At the DFT-PBEsol level, Fe substituting for Sn in SnSeO4 in Pnma (1 in 4) shows a total spin magnetic moment of the cell of 4 μB and a largest local spin magnetic moment μ_spin of 3.142 μB.

According to DFT-PBEsol, Ti substituting for Nb in double perovskite Ba2ScNbO6 in Fm-3m (25% Ti) (remark: doubtful: the k-mesh, or the interpolation on it, may be too coarse) has a total spin magnetic moment of the cell of 0.289 μB and a largest local spin magnetic moment μ_spin of 0.022 μB.

According to PW91, Ga_Si in β-silicon nitride (substitution level 1/12) (remark: doubtful: the moment doesn't fit the electron count, so bands are partly filled on this k-mesh) has a total spin magnetic moment of the cell of 0.752 μB and a largest local spin magnetic moment μ_spin of 0.194 μB.

According to DFT-PBEsol, Al_C in CaZnC2O6 in R-3, no. 148 (substitution level 1/8) has a total spin magnetic moment of the cell of 1 μB and a largest local spin magnetic moment μ_spin of 0.129 μB.

According to DFT-PBE, Ca_Sc (site 2 of 2) in ordered Sc0.25Al0.75N in Cm, no. 8 (substitution level 1/4) has a total spin magnetic moment of the cell of 0.997 μB and a largest local spin magnetic moment μ_spin of 0.356 μB.

At the DFT (LDA) level, a neutral Ti vacancy in tetragonal BaTiO3 in P4mm (40-atom cell) shows a total spin magnetic moment of the cell of 3.908 μB and a largest local spin magnetic moment μ_spin of 0.538 μB.

At the DFT-r2SCAN level, C substituting for N (site 1 of 6) in In2AlN3 in P3m1 (16.7% C) (remark: doubtful) shows a total spin magnetic moment of the cell of 0.323 μB and a largest local spin magnetic moment μ_spin of 0.169 μB.

At the DFT-r2SCAN level, S_P in Sr3BPO3 in P63/mmc, no. 194 (12.5% S doping) (remark: doubtful) shows a total spin magnetic moment of the cell of 0.238 μB and a largest local spin magnetic moment μ_spin of 0.003 μB.